Ba1 Ca1 Pb1 (space group Pnma, no. 62) by r2SCAN => Bader partial charge averaged over Ba sites 1.16 e, Bader partial charge averaged over Ca sites 1.30 e, Bader partial charge averaged over Pb sites -2.45 e
F10 Fr1 Lu3 (space group P3m1, no. 156) by r2SCAN => Bader partial charge averaged over Fr sites 0.96 e, Bader partial charge averaged over Lu sites 2.38 e, Bader partial charge averaged over F sites -0.81 e
Ac2 Ir1 Te1 (space group R-3m, no. 166) by r2SCAN+rVV10 => Bader partial charge averaged over Ac sites 1.67 e, Bader partial charge averaged over Ir sites -2.00 e, Bader partial charge averaged over Te sites -1.33 e
Pd5AuSi (space group P4/mmm) by r2SCAN => Bader partial charge averaged over Pd sites -0.19 e, Bader partial charge averaged over Au sites -0.19 e, Bader partial charge averaged over Si sites 1.13 e
TlSc3(BO3)4 (space group R32) by r2SCAN => Bader partial charge averaged over Tl sites 1.68 e, Bader partial charge averaged over Sc sites 2.18 e, Bader partial charge averaged over B sites 2.42 e, Bader partial charge averaged over O sites -1.49 e
Cr1 Ru2 V5 (space group I4/mmm, no. 139) by r2SCAN => Bader partial charge averaged over V sites 0.59 e, Bader partial charge averaged over Cr sites -0.44 e, Bader partial charge averaged over Ru sites -1.26 e
Ba2 Ga1 (space group Pnma, no. 62) by r2SCAN => Bader partial charge averaged over Ba sites 0.95 e, Bader partial charge averaged over Ga sites -1.91 e
C8H10CuNS (space group R3) by r2SCAN+rVV10 => Bader partial charge averaged over N sites -1.09 e, Bader partial charge averaged over H sites 0.04 e, Bader partial charge averaged over Cu sites 0.46 e, Bader partial charge averaged over C sites 0.07 e, Bader partial charge averaged over S sites -0.35 e
Cr1 Se4 Te2 V2 (space group Pc, no. 7) by r2SCAN+rVV10 => Bader partial charge averaged over Cr sites 0.84 e, Bader partial charge averaged over V sites 1.38 e, Bader partial charge averaged over Te sites -0.38 e, Bader partial charge averaged over Se sites -0.71 e
Al5 Rh3 (space group Cmmm, no. 65) by r2SCAN => Bader partial charge averaged over Rh sites -2.84 e, Bader partial charge averaged over Al sites 1.70 e
Fe3 O12 P3 Sr1 (space group Imma, no. 74) by r2SCAN+U => Bader partial charge averaged over Sr sites 1.72 e, Bader partial charge averaged over Fe sites 1.71 e, Bader partial charge averaged over P sites 3.87 e, Bader partial charge averaged over O sites -1.54 e
Al3 Ba2 Ga2 (space group C2/m, no. 12) by r2SCAN => Bader partial charge averaged over Ba sites 1.18 e, Bader partial charge averaged over Ga sites -1.29 e, Bader partial charge averaged over Al sites 0.07 e
LaCuZn2Ga (space group Imm2) by r2SCAN => Bader partial charge averaged over La sites 1.53 e, Bader partial charge averaged over Cu sites -0.61 e, Bader partial charge averaged over Zn sites -0.31 e, Bader partial charge averaged over Ga sites -0.30 e
Fe1 Ni1 O8 P2 (space group R3, no. 146) by r2SCAN+U => Bader partial charge averaged over Ni sites 1.49 e, Bader partial charge averaged over Fe sites 2.06 e, Bader partial charge averaged over P sites 3.90 e, Bader partial charge averaged over O sites -1.42 e
Br2 Cl2 K6 O1 (space group C2/m, no. 12) by r2SCAN+rVV10 => Bader partial charge averaged over K sites 0.82 e, Bader partial charge averaged over O sites -1.52 e, Bader partial charge averaged over Br sites -0.84 e, Bader partial charge averaged over Cl sites -0.85 e
Fe11 Mg1 O18 (space group P1, no. 1) by r2SCAN+U => Bader partial charge averaged over Mg sites 1.76 e, Bader partial charge averaged over Fe sites 1.91 e, Bader partial charge averaged over O sites -1.27 e
Al4 Ni1 Sc1 (space group Pmma, no. 51) by r2SCAN => Bader partial charge averaged over Sc sites 1.42 e, Bader partial charge averaged over Ni sites -4.18 e, Bader partial charge averaged over Al sites 0.69 e
La4Au2O9 (space group Pbcn) by r2SCAN => Bader partial charge averaged over La sites 2.17 e, Bader partial charge averaged over Au sites 1.04 e, Bader partial charge averaged over O sites -1.19 e
Cs1 Ge1 S3 Y1 (space group P2_1/m, no. 11) by r2SCAN+rVV10 => Bader partial charge averaged over Cs sites 0.82 e, Bader partial charge averaged over Y sites 2.02 e, Bader partial charge averaged over Ge sites 0.75 e, Bader partial charge averaged over S sites -1.20 e
KNa2CuBr4 (space group Cmcm) by r2SCAN+rVV10 => Bader partial charge averaged over K sites 0.85 e, Bader partial charge averaged over Na sites 0.87 e, Bader partial charge averaged over Cu sites 0.50 e, Bader partial charge averaged over Br sites -0.77 e
RbAlF4 (rubidium tetrafluoroaluminate) (space group P4/mmm, no. 123) by r2SCAN => Bader partial charge averaged over Rb sites 0.92 e, Bader partial charge averaged over Al sites 2.65 e, Bader partial charge averaged over F sites -0.89 e
Br6 Ca1 Ge1 Rb2 (space group Fm-3m, no. 225) by r2SCAN+rVV10 => Bader partial charge averaged over Rb sites 0.89 e, Bader partial charge averaged over Ca sites 1.53 e, Bader partial charge averaged over Ge sites 1.06 e, Bader partial charge averaged over Br sites -0.73 e
Al3 Pd4 Y2 (space group Cmce, no. 64) by r2SCAN => Bader partial charge averaged over Y sites 1.73 e, Bader partial charge averaged over Pd sites -1.93 e, Bader partial charge averaged over Al sites 1.42 e
Ag7Au5 (space group C2/m) by r2SCAN => Bader partial charge averaged over Ag sites 0.17 e, Bader partial charge averaged over Au sites -0.24 e
Y2MgZn3 (space group P-3m1) by r2SCAN => Bader partial charge averaged over Y sites 1.47 e, Bader partial charge averaged over Mg sites 1.48 e, Bader partial charge averaged over Zn sites -1.47 e
Ga5 Mg5 Sn1 (space group P-6m2, no. 187) by r2SCAN => Bader partial charge averaged over Mg sites 1.45 e, Bader partial charge averaged over Ga sites -0.96 e, Bader partial charge averaged over Sn sites -2.41 e
As3 Ba6 Br2 Cl1 (space group P-3m1, no. 164) by r2SCAN+rVV10 => Bader partial charge averaged over Ba sites 1.37 e, Bader partial charge averaged over As sites -1.87 e, Bader partial charge averaged over Br sites -0.86 e, Bader partial charge averaged over Cl sites -0.88 e
Ca3 Ge3 Pd1 (space group Cmcm, no. 63) by r2SCAN => Bader partial charge averaged over Ca sites 1.36 e, Bader partial charge averaged over Pd sites -0.81 e, Bader partial charge averaged over Ge sites -1.09 e
Y4FeGa12 (space group Im-3m) by r2SCAN => Bader partial charge averaged over Y sites 1.54 e, Bader partial charge averaged over Fe sites -0.09 e, Bader partial charge averaged over Ga sites -0.51 e
Bi5 La8 Sn1 (space group I-4, no. 82) by r2SCAN+rVV10 => Bader partial charge averaged over La sites 1.29 e, Bader partial charge averaged over Sn sites -1.91 e, Bader partial charge averaged over Bi sites -1.68 e
C10H8N6 (space group P2_1/c, no. 14) by r2SCAN+rVV10 => Bader partial charge averaged over C sites 0.66 e, Bader partial charge averaged over H sites 0.13 e, Bader partial charge averaged over N sites -1.28 e
Ga2 Ge1 In2 (space group P4/mbm, no. 127) by r2SCAN => Bader partial charge averaged over In sites 0.22 e, Bader partial charge averaged over Ga sites -0.03 e, Bader partial charge averaged over Ge sites -0.37 e